{"formula": "diffusion of Ti along the (11-24)[1-100] symmetric tilt GB in hcp Ru", "xc": "RPBE", "remark": "the same calculation in r2SCAN missed its lab check", "diffusion activation energy along [1-100], including any defect formation [eV]": 2.74, "diffusion activation energy along [22-4-3], including any defect formation [eV]": 2.59, "activation energy in the easiest direction minus the bulk value [eV]": -2.13, "effective boundary activation energy with segregation, Qgb + E_seg, minus the bulk activation energy (lowest-Q direction) [eV]": -2.51}
{"formula": "Cl diffusion along the coincidence interface of Ir(111) with bcc Ta(110)", "case": "6:5 interface supercell, azimuthal rotation 19.5°, misfit strain of 0.8% and -1.3% taken up by Ta", "xc": "RPBE", "remark": "the same calculation in r2SCAN missed its lab check; an idealized interface; metastable, as the host can rebuild around the defect", "diffusion activation energy along [-101], including any defect formation [eV]": 2.69, "diffusion activation energy along [1-21], including any defect formation [eV]": 2.93, "activation energy in the easiest direction minus the bulk value [eV]": -0.29, "effective boundary activation energy with segregation, Qgb + E_seg, minus the bulk activation energy (lowest-Q direction) [eV]": -1.91}
{"formula": "interphase-boundary diffusion of Ga along coincidence-matched Rh(111)/O-terminated α-quartz SiO2(0001)", "case": "13:4 coincidence cell, rotation angle 13.9°, SiO2 strained by -1.5% and -1.5%", "xc": "DFT (r2SCAN)", "remark": "this method missed its lab check; an idealized interface", "diffusion activation energy along [-101], including any defect formation [eV]": 1.56, "diffusion activation energy along [1-21], including any defect formation [eV]": 1.56, "activation energy in the easiest direction minus the bulk value [eV]": -1.81, "effective boundary activation energy with segregation, Qgb + E_seg, minus the bulk activation energy (lowest-Q direction) [eV]": -2.48}
{"formula": "B diffusion along the Σ3 (110) twist grain boundary in bcc W", "xc": "DFT (r2SCAN)", "remark": "this method missed its lab check", "diffusion activation energy along [1-12], including any defect formation [eV]": 2.04, "diffusion activation energy along [1-1-1], including any defect formation [eV]": 2.57, "activation energy in the easiest direction minus the bulk value [eV]": 0.35, "effective boundary activation energy with segregation, Qgb + E_seg, minus the bulk activation energy (lowest-Q direction) [eV]": -1.30}
{"formula": "Pt diffusion along the coincidence-site-lattice interface between Ru(0001) and Ti-terminated TiN(111)", "case": "16:13 coincidence cell, rotation angle 13.9°, TiN strained by 0.3% and 0.3%", "xc": "DFT-PBEsol", "remark": "the same calculation in r2SCAN missed its lab check; an idealized interface", "diffusion activation energy along [2-1-10], including any defect formation [eV]": 4.24, "diffusion activation energy along [01-10], including any defect formation [eV]": 4.24, "activation energy in the easiest direction minus the bulk value [eV]": -1.10, "effective boundary activation energy with segregation, Qgb + E_seg, minus the bulk activation energy (lowest-Q direction) [eV]": -1.76}
{"formula": "W migration along the Σ5 (210)[001] symmetric tilt grain boundary in fcc Rh", "xc": "DFT (r2SCAN)", "remark": "this method missed its lab check", "diffusion activation energy along [001], including any defect formation [eV]": 2.21, "diffusion activation energy along [1-20], including any defect formation [eV]": 2.65, "activation energy in the easiest direction minus the bulk value [eV]": -1.96, "effective boundary activation energy with segregation, Qgb + E_seg, minus the bulk activation energy (lowest-Q direction) [eV]": -2.02}
{"formula": "Cu self-diffusion along the coincidence interface of Cu(111) with N-terminated TiN(111)", "case": "4:3 coincidence cell, rotation angle 30°, TiN strained by -2.4% and -2.4%", "xc": "DFT (r2SCAN)", "remark": "this method missed its lab check; an idealized interface", "diffusion activation energy along [-101], including any defect formation [eV]": 0.77, "diffusion activation energy along [1-21], including any defect formation [eV]": 0.77}
{"formula": "N diffusion along the coincidence interface of Mo(001) with TiN(001)", "case": "8:9 coincidence cell, rotation angle 45°, TiN strained by -0.7% and -0.7%", "xc": "RPBE", "remark": "the same calculation in r2SCAN missed its lab check; an idealized interface", "diffusion activation energy along [010], including any defect formation [eV]": 1.21, "diffusion activation energy along [-100], including any defect formation [eV]": 1.21, "activation energy in the easiest direction minus the bulk value [eV]": 0.52, "effective boundary activation energy with segregation, Qgb + E_seg, minus the bulk activation energy (lowest-Q direction) [eV]": -1.28}